Computed values

Crystal & Space group & Case & Method & Remark & Defect formation enthalpy ΔH$_{f}$ [eV] \\
\hline
Mg3TiRh4 & R-3m & neutral Rh-on-Ti antisite, 32-atom cell, from the pure elements & DFT-HSE06 & doubtful: it includes the strain energy of another functional's geometry & 3.59 \\
Pb3SnS3Se & R3m & neutral Pb-on-Se antisite, 32-atom cell, from the pure elements & DFT-PBEsol & doubtful & 2.99 \\
Pt3Ni3Ge4 & Amm2 & neutral Ni vacancy (9-fold site), 30-atom cell, from the pure elements & AM05 & doubtful: it includes the strain energy of another functional's geometry & 1.03 \\
NiCuAl$_{3}$ & R3m, no. 160 & neutral copper-on-nickel antisite (CuNi), 35-atom simulation cell, with respect to the elemental phases & r2SCAN+rVV10 & - & 0.60 \\
Mn$_{2}$O$_{3}$ & Ia$\bar{3}$, no. 206 & neutral hydrogen in an interstitial position (H$_{i}$), supercell of 40 atoms, under oxygen-rich conditions & DFT-HSE06 & doubtful: it includes the strain energy of another functional's geometry & 1.76 \\
Mn$_{2}$RuC$_{6}$N$_{6}$ & P$\bar{3}$1m, no. 162 & neutral ruthenium-on-manganese antisite (RuMn), 30-atom simulation cell, with respect to the elemental phases & TM & doubtful: it includes the strain energy of another functional's geometry & 2.75 \\
La$_{2}$Pt$_{4}$Al$_{3}$Sn & P$\bar{4}$m2, no. 115 & neutral missing platinum atom (VPt) (site 1 of 3), 30-atom simulation cell, with respect to the elemental phases & DFT-r2SCAN & - & 2.17 \\
WMoSSe$_{3}$ & - & neutral missing selenium atom (VSe) (site 2 of 3) in a sheet, 36-atom simulation cell, with respect to the elemental phases & PET-OMAD-S+D3(BJ) (machine-learned potential) & - & 2.79 \\
WPt$_{6}$Ni & P4/mmm, no. 123 & neutral boron in an interstitial position (B$_{i}$), 32-atom simulation cell, with respect to the elemental phases & MACE-MPA-0 (machine-learned potential) & - & -0.15 \\
La$_{2}$O & P4/mmm, no. 123 & neutral hydrogen in an interstitial position (H$_{i}$), supercell of 24 atoms, under lanthanum-rich conditions & DFT-r2SCAN & - & -0.75 \\
ordered LaAs$_{0.8}$Sb$_{0.2}$ & Immm, no. 71 & neutral missing arsenic atom (VAs) (site 2 of 2), 50-atom simulation cell, with respect to the elemental phases & SevenNet-0 (machine-learned potential) & - & 2.88 \\
NbRuFePt & Pmmm & neutral Ru vacancy, 32-atom cell, from the pure elements & PET-OMat-S (machine-learned potential) & - & 1.81 \\
Zr$_{5}$Sn$_{3}$S & P6$_{3}$/mcm, no. 193 & neutral missing zirconium atom (VZr) (17-fold site), 36-atom simulation cell, with respect to the elemental phases & DFT-PBEsol & - & 2.55 \\
YFe$_{4}$Ni$_{8}$ & C2/m, no. 12 & neutral missing iron atom (VFe), 26-atom simulation cell, with respect to the elemental phases & DFT-r2SCAN & - & 1.26 \\
CsNbP$_{2}$O$_{8}$ & C2/m, no. 12 & neutral native phosphorus interstitial (P$_{i}$), 36-atom simulation cell, with respect to the elemental phases & DFT-HSE06 & doubtful: it includes the strain energy of another functional's geometry & 3.42 \\
Ca$_{2}$Pt$_{4}$AgGa$_{3}$ & P$\bar{4}$m2, no. 115 & neutral native calcium interstitial (Ca$_{i}$), 40-atom simulation cell, with respect to the elemental phases & r2SCAN+SOC & doubtful: it includes the strain energy of another functional's geometry & 1.31 \\